Calculated properties

According to PBEsol, RbHI2 (space group I4/mcm) has a compression modulus of 10 GPa.
According to PET-MAD-S 1.6 (machine-learned potential), Y3RhIn2Al3 (space group P-62m) has a compression modulus of 77 GPa.
According to PET-OMAD-S (machine-learned potential), Zn4Sn2SiGeN8 (space group Pm) has a compression modulus of 163 GPa.
According to PET-OMat-S (machine-learned potential), IrPt2Sn4 (space group R-3m) has a compression modulus of 113 GPa.
At the PET-OMat-S (machine-learned potential) level, HfTi2Te3 (space group P-62c) shows a compression modulus of 92 GPa.
At the PET-OMat-S (machine-learned potential) level, Ru5Ir (space group P-62m) shows a compression modulus of 309 GPa.
At the PET-OMat-S (machine-learned potential) level, CaPdAuGa2 (space group P4/nmm) shows a compression modulus of 72 GPa.
At the r2SCAN level, Mo3Sb (space group Pm-3n) shows a compression modulus of 236 GPa.
According to PBEsol, InAlBP3 (space group Pmn21) has a compression modulus of 91 GPa.
According to PBEsol, MgSc5Zn4 (space group P4/mmm) has a compression modulus of 71 GPa.
According to PBEsol, Sc2IrNiPt2 (space group C2/m) has a compression modulus of 201 GPa.
At the r2SCAN level, Cr3Fe (space group R-3m) shows a compression modulus of 234 GPa.
According to r2SCAN, NbSn2 (space group Fddd) has a compression modulus of 104 GPa.
At the MACE-MPA-0 (machine-learned potential) level, Pt2NiCuAl6 (space group P3m1) shows a compression modulus of 138 GPa.
According to LDA, Rb2CdCl2Br2 (space group I4/mmm) has a compression modulus of 25 GPa.
According to PET-OMat-S (machine-learned potential), TiVS2 (space group P-31m) has a compression modulus of 130 GPa.
At the rVV10 level, ZrIBr (space group Cm) shows a compression modulus of 27 GPa.
According to PET-MAD-S 1.6 (machine-learned potential), Zr6RuIn2 (space group P-62m) has a compression modulus of 95 GPa.
According to PET-OMat-S (machine-learned potential), ZrHf2Se (space group Cmcm) has a compression modulus of 116 GPa.
At the r2SCAN level, FeNi4Al3 (space group Cmmm) (remark: not the ground state; doubtful) shows a compression modulus of 179 GPa.
At the MACE-MPA-0 (machine-learned potential) level, InGaAlN3 (space group Cc) shows a compression modulus of 156 GPa.
According to r2SCAN, Rb2Na2Cu2SbP (space group Pm) has a compression modulus of 26 GPa.
According to PET-MAD-S 1.6 (machine-learned potential), V4Mo (space group R-3m) has a compression modulus of 155 GPa.
According to r2SCAN, MgZnLa2Sn2 (space group Immm) has a compression modulus of 55 GPa.